Relaxed structures from a DFT study of an In vacancy near the interface of Al2O3 on In-terminated InP(001)

They can include metastable forms and reference structures, such as a clean host or a free molecule. Learned potentials proposed many of the starting structures, and made any amorphous part.

A periodic cell (Al58H2In55O98P48, charge -1), relaxed in r2SCAN:
261
Lattice="11.8136 0 0 0 11.8136 0 0.3338 0.4991 31.6408" pbc="T T T"
In 6.437 5.694 0.013
In 0.502 0.11 0.09
O 7.891 10.807 0.119
In 8.969 3.024 0.162
In 11.481 6.263 0.179
In 2.745 3.287 0.252
In 6.06 11.793 0.458
In 8.912 9.191 0.945
In 2.925 9.044 1.006
P 4.515 4.719 1.574
P 7.411 1.729 1.723
P 10.279 4.601 1.723
P 1.536 1.676 1.845
P 7.304 7.439 1.799
P 1.352 7.362 1.861
P 10.642 10.737 1.887
P 4.548 10.568 2.076
In 11.805 3.14 3.24
In 5.887 3.223 3.174
In 8.958 0.252 3.253
In 3.052 6.02 3.264
In 8.829 6.032 3.297
In 0.043 9.062 3.349
In 2.967 0.277 3.418
In 5.957 8.905 3.438
P 1.552 4.548 4.737
P 10.357 7.522 4.736
P 7.476 10.516 4.722
P 4.529 1.73 4.774
P 10.364 1.707 4.816
P 7.372 4.562 4.788
P 1.56 10.495 4.829
P 4.43 7.467 4.872
In 5.961 0.163 6.233
In 11.874 6.055 6.201
In 8.905 9.016 6.231
In 11.863 0.18 6.27
In 3.017 3.124 6.304
In 8.852 3.121 6.313
In 3.015 9.033 6.329
In 5.932 5.971 6.366
P 10.393 4.6 7.711
P 1.526 7.505 7.719
P 7.419 7.546 7.711
P 10.363 10.502 7.692
P 1.559 1.637 7.775
P 7.417 1.584 7.784
P 4.505 10.518 7.753
P 4.503 4.448 7.911
In 11.795 8.973 9.135
In 11.855 3.123 9.222
In 3.027 6.074 9.236
In 8.889 6.059 9.184
In 6.076 9.11 9.254
In 2.989 11.925 9.29
In 8.874 11.884 9.28
In 5.987 2.878 9.475
P 4.475 7.633 10.644
P 1.341 10.521 10.61
P 10.329 1.698 10.664
P 1.549 4.595 10.69
P 7.406 4.62 10.709
P 10.382 7.515 10.66
P 7.305 10.655 10.8
P 4.429 1.151 11.202
In 8.886 9.121 11.996
In 2.993 9.225 12.015
In 5.921 6.15 12.143
In 11.775 0.232 12.166
In 2.975 3.09 12.203
In 8.896 3.177 12.227
In 11.924 6.147 12.178
P 4.502 11.168 12.888
P 7.323 1.662 13.427
P 1.328 1.842 13.644
P 4.464 4.64 13.602
P 1.571 7.737 13.594
P 7.451 7.664 13.562
P 10.281 10.554 13.616
P 10.367 4.742 13.655
In 6.057 9.507 14.664
In 3.02 0.337 14.761
In 8.88 0.448 14.972
In 6.036 3.147 14.993
In 3.036 6.202 15.017
In 11.759 9.084 15.078
In 11.767 3.309 15.235
In 8.887 6.174 15.167
P 4.661 7.819 16.226
P 1.439 10.8 16.287
P 4.608 1.509 16.392
P 7.268 10.884 16.412
P 7.369 4.646 16.626
P 1.586 4.787 16.581
P 10.362 1.71 16.671
P 10.474 7.521 16.719
In 2.97 9.181 17.391
In 8.766 9.183 17.468
In 3.037 2.973 17.608
In 6.248 6.549 17.877
In 0.323 0.48 18.115
In 8.787 3.06 18.157
O 1.505 7.997 18.328
In 5.992 0.415 18.4
In 0.474 6.212 18.442
O 7.275 8.167 18.57
O 1.5 2.065 18.753
O 7.732 1.44 19.123
O 4.419 3.335 19.129
H 9.542 4.1 19.32
O 2.665 10.188 19.278
O 8.601 10.281 19.314
O 3.331 6.007 19.641
O 4.285 0.708 19.747
Al 1.311 9.042 19.713
O 5.607 10.277 19.801
O 0.662 4.614 19.89
O 6.021 5.887 19.909
Al 7.117 9.339 19.895
Al 4.571 4.85 19.954
O 11.414 9.367 19.977
O 11.516 11.812 20.053
Al 1.088 2.939 20.211
Al 10.079 10.675 20.279
Al 3.956 10.868 20.302
O 11.693 6.961 20.604
Al 4.34 2.259 20.718
Al 7.921 1.433 20.928
O 11.381 2.481 21
O 6.209 2.194 21.116
Al 3.04 6.819 21.121
O 2.234 8.347 21.075
O 2.558 2.945 21.208
O 9.494 0.466 21.306
Al 0.394 5.508 21.374
O 7.121 8.261 21.36
Al 6.156 6.739 21.496
Al 10.936 8.358 21.471
O 4.714 4.047 21.553
O 9.53 9.563 21.569
Al 11.347 0.797 21.749
O 8.492 3.068 21.692
O 3.148 10.662 21.974
Al 10.22 3.265 22.125
Al 6.654 3.691 22.107
O 2.064 5.659 22.116
O 4.495 6.918 22.118
O 7.264 11.971 22.121
O 4.23 1.199 22.331
O 10.874 4.902 22.384
O 1.2 0.914 22.531
O 6.872 5.462 22.522
Al 3.022 4.085 22.565
O 9.829 7.407 22.616
Al 2.124 9.264 22.609
Al 8.433 8.585 22.652
O 0.304 9.066 22.662
Al 5.907 1.087 22.787
Al 8.914 11.533 22.983
Al 2.817 12.149 22.977
O 10.81 11.478 23.183
O 10.927 2.331 23.459
O 6.445 2.693 23.562
Al 10.19 6.034 23.632
O 1.569 3.726 23.749
O 2.844 8.105 23.772
O 8.508 9.996 23.839
Al 0.972 2.044 23.941
O 4.106 4.744 23.857
Al 3.78 6.564 23.956
O 7.577 7.719 24.004
Al 11.728 10.231 23.962
O 8.769 1.12 24.143
Al 7.155 6.035 24.229
O 1.742 10.333 24.23
O 8.872 5.204 24.434
O 2.739 1.22 24.537
O 6.09 0.442 24.569
O 11.666 6.36 24.586
Al 7.265 1.747 24.783
O 5.281 6.862 24.834
Al 1.131 5.102 24.856
Al 10.23 1.65 25.094
Al 2.358 8.973 25.24
Al 8.141 8.967 25.271
O 12.017 1.418 25.405
Al 4.987 4.519 25.37
O 6.721 4.767 25.4
O 2.567 5.953 25.373
O 10.953 9.571 25.4
O 6.327 9.576 25.573
O 9.407 7.594 25.751
Al 8.452 4.139 25.887
Al 11.322 7.765 25.866
O 10.151 3.325 25.982
Al 5.376 8.172 26.039
Al 6.041 11.252 26.041
Al 3.646 1.374 26.053
O 4.571 2.939 26.12
O 7.762 2.504 26.236
O 0.999 4.273 26.44
O 1.204 8.315 26.376
O 3.693 8.744 26.354
O 9.685 0.471 26.485
O 4.526 11.796 26.736
O 8.554 9.728 26.886
Al 10.23 10.522 26.878
Al 0.717 0.967 26.988
O 4.466 5.307 26.988
Al 2.585 5.077 27.13
Al 11.374 3.586 27.24
O 11.063 6.531 27.195
Al 9.297 6.643 27.23
O 6.53 7.453 27.233
O 12.027 11.166 27.239
O 2.357 1.424 27.307
O 8.604 5.051 27.433
O 6.897 12.084 27.404
Al 8.383 1.29 27.587
Al 2.569 8.075 27.739
Al 4.783 3.625 27.883
O 11.509 1.986 28.041
O 1.897 6.415 28.099
Al 5.527 6.315 28.249
Al 7.633 8.862 28.243
O 3.043 3.781 28.359
O 10.785 9.414 28.417
O 4.129 7.529 28.531
Al 5.361 12.143 28.539
O 4.859 2.054 28.619
O 6.128 4.615 28.631
Al 12.059 6.128 28.558
O 6.056 9.677 28.618
O 8.814 7.471 28.653
O 8.529 2.676 28.75
O 11.651 4.422 28.821
O 1.98 9.511 28.85
Al 0.387 10.351 28.769
Al 3.04 1.907 28.941
Al 7.857 4.254 28.907
O 9.194 12.125 29.039
O 3.663 11.928 29.341
Al 10.651 1.208 29.419
Al 5.151 8.537 29.566
Al 9.984 8.392 29.679
O 8.453 9.54 29.749
O 11.457 7.104 29.814
O 6.097 7.074 29.926
O 11.781 11.693 29.902
Al 3.002 10.484 29.977
Al 8.034 11.204 30.004
O 6.428 12.011 30.03
O 1.716 2.139 30.144
Al 0.548 3.482 30.18
O 8.104 4.818 30.619
O 10.891 2.471 30.724
O 4.151 9.35 30.715
H 4.251 2.991 30.866
O 1.261 4.723 31.207
O 10.332 8.41 31.437
O 2.097 10.807 31.441

A periodic cell (Al58H2In55O98P48, charge -1), relaxed in r2SCAN:
261
Lattice="11.8136 0 0 0 11.8136 0 0.3338 0.4991 31.6408" pbc="T T T"
In 6.436 5.748 0.026
In 0.494 0.161 0.095
O 7.872 10.864 0.119
In 8.967 3.083 0.172
In 11.472 6.333 0.189
In 2.734 3.362 0.285
In 6.048 0.069 0.436
In 2.922 9.122 1.02
In 8.912 9.261 0.95
P 4.492 4.821 1.592
P 7.373 1.822 1.719
P 10.25 4.689 1.723
P 7.277 7.536 1.801
P 1.494 1.758 1.857
P 1.325 7.458 1.868
P 10.614 10.832 1.9
P 4.515 10.697 2.057
In 11.76 3.233 3.248
In 5.857 3.323 3.193
In 8.916 0.357 3.251
In 8.805 6.133 3.296
In 3.037 6.15 3.282
In 2.936 0.385 3.435
In 5.94 9.06 3.415
In 11.839 9.162 3.361
P 1.511 4.665 4.706
P 10.313 7.643 4.745
P 4.509 1.825 4.79
P 10.269 1.837 4.819
P 7.325 4.708 4.794
P 7.441 10.649 4.754
P 4.372 7.697 4.851
P 1.501 10.628 4.851
In 11.851 6.172 6.179
In 8.878 9.15 6.249
In 5.944 0.296 6.303
In 11.768 0.314 6.26
In 2.964 3.243 6.27
In 8.748 3.234 6.344
In 5.891 6.214 6.294
In 2.987 9.248 6.393
P 1.494 1.728 7.702
P 4.457 4.703 7.726
P 10.339 4.731 7.673
P 1.467 7.671 7.696
P 7.384 7.731 7.765
P 10.297 10.628 7.768
P 7.257 1.813 7.9
P 4.413 10.78 7.89
In 11.838 3.245 9.121
In 2.948 6.171 9.137
In 8.908 6.21 9.175
In 11.803 9.111 9.192
In 8.823 0.32 9.252
In 5.881 9.204 9.258
In 2.955 0.522 9.525
In 5.677 3.238 9.537
P 1.575 4.618 10.605
P 7.496 4.708 10.636
P 1.483 10.533 10.646
P 10.454 1.686 10.653
P 4.519 7.554 10.653
P 10.414 7.592 10.687
P 7.377 10.647 10.889
In 3.373 2.828 11.35
In 8.914 3.144 12.035
In 3.034 9.08 12.011
P 6.047 0.201 12.085
In 11.932 6.062 12.131
In 11.931 0.21 12.187
In 6.01 6.073 12.174
In 8.953 9.03 12.195
P 4.749 10.618 13.334
P 7.402 1.483 13.428
P 1.714 1.828 13.366
P 4.446 4.438 13.368
P 10.427 4.54 13.61
P 1.618 7.598 13.603
P 10.433 10.495 13.641
P 7.545 7.505 13.674
In 3.132 0.272 14.752
In 5.915 3.077 14.928
In 3.095 5.963 14.918
In 0.171 3.085 15.046
In 6.073 9.126 14.951
In 8.959 12.011 15.048
In 11.864 8.961 15.114
In 9.014 5.976 15.165
P 1.543 10.716 16.275
P 4.673 1.413 16.422
P 4.641 7.509 16.355
P 1.617 4.641 16.528
P 7.325 10.712 16.481
P 10.472 1.595 16.579
P 7.433 4.457 16.557
P 10.546 7.381 16.725
In 3.023 9.056 17.412
In 8.862 9.045 17.526
In 3.068 2.877 17.612
In 6.35 6.358 17.896
In 0.386 0.368 18.119
In 8.875 2.913 18.096
O 1.515 7.913 18.323
In 6.057 0.305 18.432
In 0.532 6.101 18.397
O 7.315 8.038 18.566
O 1.523 1.984 18.76
O 7.788 1.356 19.119
O 4.429 3.271 19.134
H 9.621 3.991 19.23
O 2.671 10.11 19.27
O 8.616 10.182 19.337
O 3.343 5.947 19.645
O 4.32 0.635 19.744
Al 1.308 8.954 19.709
O 5.616 10.184 19.777
O 0.683 4.558 19.88
O 6.049 5.784 19.925
Al 7.127 9.237 19.875
Al 4.572 4.783 19.966
O 11.415 9.311 19.962
O 11.528 11.759 20.051
Al 1.107 2.878 20.21
Al 10.088 10.622 20.291
Al 3.963 10.797 20.292
O 11.729 6.924 20.614
Al 4.361 2.193 20.721
Al 7.945 1.391 20.928
O 11.397 2.434 20.996
O 6.231 2.148 21.097
Al 3.055 6.769 21.119
O 2.252 8.298 21.075
O 2.573 2.894 21.21
O 9.511 0.419 21.305
Al 0.415 5.463 21.365
O 7.141 8.193 21.353
Al 6.172 6.678 21.497
Al 10.95 8.307 21.478
O 4.726 3.986 21.563
O 9.558 9.519 21.59
Al 11.361 0.752 21.749
O 8.512 3.03 21.675
O 3.158 10.62 21.964
Al 10.237 3.224 22.119
Al 6.668 3.646 22.097
O 2.08 5.611 22.113
O 4.511 6.876 22.11
O 7.282 11.932 22.12
O 4.25 1.145 22.331
O 10.892 4.861 22.374
O 1.212 0.875 22.532
O 6.889 5.412 22.526
Al 3.036 4.039 22.574
O 9.834 7.358 22.614
Al 2.135 9.228 22.6
Al 8.445 8.545 22.656
O 0.317 9.033 22.662
Al 5.926 1.041 22.794
Al 8.928 11.499 22.99
Al 2.828 12.105 22.984
O 10.822 11.446 23.182
O 10.937 2.301 23.458
O 6.466 2.651 23.549
Al 10.208 5.988 23.625
O 1.577 3.695 23.753
O 2.854 8.078 23.769
O 8.51 9.962 23.836
Al 0.984 2.011 23.942
O 4.113 4.721 23.857
Al 3.779 6.535 23.951
O 7.569 7.689 24.003
Al 11.741 10.203 23.962
O 8.784 1.092 24.143
Al 7.183 5.997 24.224
O 1.759 10.312 24.217
O 8.884 5.174 24.431
O 2.75 1.206 24.531
O 6.107 0.413 24.572
O 11.669 6.332 24.589
Al 7.281 1.721 24.784
O 5.268 6.827 24.848
Al 1.136 5.073 24.858
Al 10.236 1.638 25.102
Al 2.365 8.95 25.236
Al 8.131 8.948 25.272
O 12.021 1.401 25.408
Al 4.985 4.552 25.387
O 6.728 4.754 25.407
O 2.569 5.931 25.371
O 10.957 9.558 25.4
O 6.318 9.559 25.567
O 9.399 7.585 25.752
Al 8.458 4.128 25.899
Al 11.319 7.75 25.864
O 10.157 3.319 25.985
Al 5.369 8.154 26.037
Al 3.646 1.389 26.055
O 4.564 2.96 26.129
Al 6.04 11.237 26.053
O 7.772 2.491 26.23
O 0.998 4.267 26.448
O 1.203 8.304 26.368
O 3.691 8.733 26.357
O 9.685 0.466 26.493
O 4.526 11.809 26.734
O 8.544 9.727 26.879
Al 10.228 10.518 26.877
Al 0.713 0.969 26.999
O 4.458 5.325 27.009
Al 2.576 5.083 27.141
O 11.056 6.537 27.204
Al 9.289 6.651 27.242
O 6.517 7.457 27.243
O 12.029 11.166 27.241
O 2.352 1.44 27.305
Al 11.371 3.591 27.25
O 8.603 5.056 27.437
O 6.895 12.085 27.405
Al 8.379 1.294 27.594
Al 2.558 8.084 27.75
Al 4.776 3.641 27.895
O 11.501 1.992 28.045
O 1.884 6.423 28.105
Al 7.613 8.876 28.244
Al 5.513 6.333 28.273
O 3.034 3.793 28.368
O 10.768 9.435 28.421
Al 5.348 12.156 28.534
O 4.85 2.069 28.627
O 6.118 4.633 28.646
Al 12.046 6.143 28.575
O 4.111 7.544 28.553
O 6.033 9.695 28.605
O 8.511 2.692 28.749
O 8.802 7.49 28.657
O 11.644 4.435 28.826
Al 0.372 10.369 28.782
Al 3.028 1.924 28.944
Al 7.847 4.273 28.917
O 1.964 9.521 28.858
O 9.184 12.147 29.048
O 3.647 11.944 29.332
Al 10.641 1.232 29.432
Al 5.134 8.566 29.574
Al 9.963 8.421 29.684
O 8.427 9.564 29.748
O 11.429 7.125 29.821
O 6.092 7.109 29.932
O 11.768 11.716 29.909
Al 2.984 10.507 29.979
Al 8.018 11.231 30.008
O 6.412 12.033 30.021
O 1.706 2.163 30.149
Al 0.545 3.511 30.195
O 8.097 4.861 30.619
O 10.881 2.504 30.732
O 4.138 9.383 30.725
H 4.234 3.058 30.899
O 1.249 4.769 31.206
O 10.334 8.483 31.435
O 2.081 10.854 31.438

A periodic cell (Al58H2In55O98P48, charge -1), relaxed in r2SCAN:
261
Lattice="11.8136 0 0 0 11.8136 0 0.3338 0.4991 31.6408" pbc="T T T"
In 6.466 5.713 0.018
In 0.535 0.119 0.097
O 7.946 10.826 0.119
In 9.005 3.049 0.164
In 11.508 6.307 0.184
In 2.784 3.312 0.257
In 6.117 0.01 0.457
In 2.97 9.072 1.016
In 8.972 9.221 0.97
P 4.562 4.731 1.59
P 7.462 1.753 1.73
P 10.322 4.63 1.713
P 1.593 1.692 1.849
P 7.358 7.461 1.8
P 1.394 7.391 1.863
P 10.704 10.764 1.912
P 4.6 10.604 2.061
In 0.047 3.176 3.22
In 5.946 3.243 3.195
In 9.016 0.288 3.266
In 8.877 6.048 3.306
In 3.107 6.063 3.261
In 3.039 0.309 3.427
In 6.028 8.966 3.423
In 0.126 9.099 3.381
P 1.601 4.588 4.716
P 10.403 7.563 4.728
P 7.543 10.557 4.733
P 4.613 1.732 4.807
P 10.438 1.746 4.805
P 7.437 4.57 4.806
P 4.484 7.546 4.839
P 1.669 10.527 4.863
In 0.117 6.106 6.177
In 8.984 9.067 6.249
In 0.116 0.216 6.257
In 6.066 0.19 6.303
In 8.912 3.096 6.337
In 3.065 3.155 6.262
In 6 6.072 6.301
In 3.157 9.099 6.394
P 10.451 4.638 7.673
P 1.58 7.575 7.69
P 7.454 7.616 7.698
P 10.429 10.582 7.695
P 1.63 1.676 7.767
P 4.52 4.584 7.793
P 7.548 1.551 7.886
P 4.71 10.503 7.901
In 8.98 6.15 9.114
In 11.883 9.062 9.117
In 3.115 0.17 9.246
In 6.049 3.106 9.246
In 11.906 3.183 9.183
In 3.01 6.104 9.199
In 6.249 9.042 9.546
In 8.944 11.769 9.523
P 10.416 1.761 10.645
P 7.43 4.745 10.63
P 10.337 7.698 10.608
P 1.465 10.617 10.635
P 1.481 4.714 10.671
P 4.444 7.575 10.664
P 4.559 1.668 10.878
In 8.531 9.471 11.374
In 8.867 3.206 12.034
In 2.984 9.14 12.007
P 5.926 0.346 12.085
In 11.775 6.223 12.126
In 11.778 0.255 12.171
In 2.939 3.262 12.161
In 5.975 6.217 12.18
P 4.543 10.832 13.327
P 7.173 1.722 13.427
P 7.551 7.789 13.436
P 10.11 10.524 13.38
P 1.417 1.831 13.602
P 4.425 4.737 13.604
P 10.286 4.69 13.613
P 1.473 7.749 13.594
In 6.021 9.271 14.807
In 2.976 0.325 14.882
In 8.807 0.279 14.911
In 2.927 6.215 15.031
In 11.587 9.114 14.974
In 5.827 3.215 15.066
In 8.828 6.211 15.071
In 11.749 3.266 15.153
P 4.574 7.727 16.327
P 1.297 10.781 16.272
P 7.227 10.814 16.434
P 4.572 1.493 16.462
P 10.273 1.678 16.55
P 7.35 4.635 16.58
P 1.506 4.752 16.571
P 10.431 7.498 16.676
In 2.87 9.178 17.361
In 8.757 9.154 17.491
In 2.978 2.979 17.635
In 6.221 6.498 17.903
In 0.225 0.483 18.092
In 8.751 3.022 18.104
O 1.459 7.966 18.335
In 6.002 0.362 18.437
In 0.4 6.198 18.431
O 7.243 8.135 18.571
O 1.429 2.05 18.739
O 7.731 1.416 19.127
O 4.389 3.315 19.134
H 9.558 4.051 19.24
O 2.632 10.167 19.263
O 8.574 10.25 19.336
O 3.335 5.99 19.639
O 4.267 0.683 19.745
Al 1.285 9.017 19.718
O 5.586 10.253 19.803
O 0.641 4.602 19.884
O 6.024 5.837 19.927
Al 7.092 9.304 19.901
Al 4.557 4.823 19.968
O 11.395 9.359 19.993
O 11.469 11.81 20.036
Al 1.056 2.924 20.212
Al 10.051 10.658 20.292
Al 3.925 10.843 20.292
O 11.662 6.946 20.601
Al 4.321 2.232 20.722
Al 7.909 1.421 20.935
O 11.355 2.469 21.004
O 6.195 2.178 21.111
Al 3.029 6.799 21.117
O 2.219 8.326 21.073
O 2.535 2.926 21.2
O 9.475 0.451 21.319
Al 0.377 5.496 21.371
O 7.106 8.234 21.367
Al 6.145 6.712 21.506
Al 10.917 8.343 21.482
O 4.693 4.018 21.562
O 9.514 9.546 21.583
O 8.477 3.058 21.691
Al 11.325 0.786 21.754
O 3.126 10.641 21.963
Al 10.203 3.255 22.135
Al 6.64 3.672 22.111
O 2.047 5.64 22.107
O 4.482 6.896 22.117
O 7.248 11.955 22.124
O 4.215 1.174 22.331
O 10.862 4.89 22.387
O 1.185 0.898 22.528
O 6.858 5.439 22.534
Al 3.005 4.067 22.566
O 9.816 7.39 22.624
Al 2.112 9.242 22.607
Al 8.419 8.568 22.663
O 0.293 9.045 22.668
Al 5.892 1.066 22.795
Al 8.899 11.517 22.992
Al 2.799 12.123 22.98
O 10.799 11.459 23.181
O 10.915 2.314 23.46
O 6.431 2.672 23.562
Al 10.182 6.02 23.642
O 1.557 3.711 23.749
O 2.837 8.09 23.772
O 8.495 9.981 23.846
Al 0.964 2.029 23.941
O 4.093 4.728 23.859
Al 3.772 6.548 23.962
O 7.569 7.701 24.014
Al 11.721 10.217 23.964
O 8.76 1.108 24.145
Al 7.146 6.018 24.239
O 1.739 10.322 24.223
O 8.864 5.188 24.438
O 2.732 1.203 24.535
O 6.083 0.425 24.573
O 11.661 6.346 24.59
Al 7.256 1.734 24.788
O 5.275 6.847 24.834
Al 1.125 5.088 24.861
Al 10.222 1.638 25.101
Al 2.356 8.961 25.24
Al 8.136 8.952 25.28
O 12.011 1.404 25.404
Al 4.979 4.501 25.37
O 6.713 4.748 25.405
O 2.56 5.942 25.374
O 10.95 9.559 25.402
O 6.325 9.56 25.576
O 9.406 7.581 25.754
Al 8.449 4.127 25.896
Al 11.32 7.753 25.871
O 10.151 3.316 25.988
Al 5.374 8.158 26.042
Al 6.041 11.236 26.048
Al 3.646 1.356 26.052
O 4.57 2.921 26.12
O 7.763 2.491 26.236
O 0.999 4.259 26.442
O 1.202 8.305 26.376
O 3.691 8.731 26.352
O 9.684 0.459 26.483
O 4.526 11.782 26.736
O 8.554 9.718 26.888
Al 10.232 10.513 26.882
Al 0.718 0.956 26.988
O 4.464 5.292 26.988
Al 2.584 5.064 27.134
Al 11.375 3.575 27.247
O 11.062 6.519 27.2
Al 9.296 6.634 27.238
O 6.531 7.439 27.232
O 12.031 11.156 27.239
O 2.359 1.409 27.306
O 8.601 5.043 27.438
O 6.902 12.073 27.403
Al 8.388 1.28 27.592
Al 2.57 8.065 27.741
Al 4.785 3.612 27.886
O 11.513 1.975 28.041
O 1.897 6.405 28.1
Al 7.632 8.857 28.247
Al 5.529 6.304 28.252
O 3.043 3.765 28.356
O 10.788 9.41 28.415
O 4.131 7.518 28.529
Al 5.374 12.128 28.547
O 4.867 2.041 28.62
O 6.127 4.606 28.635
Al 12.058 6.119 28.565
O 6.051 9.67 28.607
O 8.817 7.468 28.658
O 8.522 2.668 28.752
O 11.663 4.411 28.826
Al 0.391 10.345 28.772
Al 3.047 1.89 28.939
Al 7.856 4.247 28.915
O 1.982 9.501 28.853
O 9.215 12.121 29.036
O 3.675 11.914 29.34
Al 10.672 1.202 29.43
Al 5.154 8.53 29.562
Al 9.988 8.395 29.681
O 8.452 9.537 29.748
O 11.447 7.093 29.817
O 6.105 7.07 29.924
O 11.799 11.687 29.908
Al 3.009 10.474 29.979
Al 8.063 11.204 30.011
O 6.454 12.003 30.032
O 1.731 2.127 30.146
Al 0.576 3.481 30.187
O 8.12 4.824 30.617
O 10.914 2.472 30.727
O 4.159 9.34 30.713
H 4.278 3.036 30.846
O 1.296 4.726 31.203
O 10.38 8.462 31.428
O 2.121 10.811 31.448
